Simulation summary

1. the intermediate in the aqueous cleavage of the Al-O bond of AlCl2(H2O)-OAl(OH)2(H2O) (a cluster model of Al2O3) by HCl, 3 further explicit waters, etchant at 1 mol/L, its parts already together, a path on which the metal first binds the new group; at this point: with the bond whole and a new group other than water on the metal: ωB97M-V/SMD//B3LYP-D4 Wiberg bond order (WBO) of the aluminum–oxygen bond to the leaving group 0.37, IAO charge on the central Al atom 1.09 e, leaving O atom charge (IAO) -0.89 e
2. second transition state for Al–O bond cleavage in AlF2(H2O)-OAl(OH)2(H2O) (Al2O3 cluster model) by H3PO4 in aqueous solution, 3 further explicit waters, etchant at 1 mol/L, a path on which the metal first binds the new group; at this point: Al-O breaks: ωB97M-V/SMD//B3LYP-D4 Wiberg bond order (WBO) of the aluminum–oxygen bond to the leaving group 0.11